Simulation summary

1. ReAl2Si (space group P42/mnm): HSE06 hybrid DFT computed E_gap 0.90 eV